DFT results

* Zr3C2N, (10-10) film, about 8 Å thick ({211} on the underlying cubic axes), with O for the outermost C: r2SCAN mean density of states in a window of roughly ±0.2 eV centred on EF 0.438 states/eV per atom
* ZnHg2Cd2S5 [I-4m2]: PBEsol calculated band-gap energy 0.4 eV
* Pt2TaHfSi2 [Pmn21]: PBEsol volume per atom 15 Å³/atom
* YMgZn11 [P1], far pair: vdW-DF (remark: doubtful: it includes the strain energy of another functional's geometry) defect–defect interaction energy (negative if attractive) -0.017 eV
* NiCa2Te4O10Cl2 [P-1]: r2SCAN+rVV10 maximum local spin moment 1.639 μB
* Mo3CsS3 [P63/m], (10-10) surface, 8.0-Å-thick slab: PBEsol γ_surf 0.2 J/m²
* GaZr3N [Cmcm], (110) surface, 12.9-Å-thick slab: vdW-DF3-opt2 workfunction 3.6 eV
* Hf3Fe2Si4 [C2/m]: r2SCAN smallest interatomic separation 2.222 Å